Simulation summary

a single Ag adatom at a B step (with a triangular microfacet) of Al(111) / RPBE (remark: the same calculation in r2SCAN+rVV10 missed its lab check on metal adatoms) / ΔE_ads at the bottom of the step, from the free atom (negative for exothermic adsorption) -2.213 eV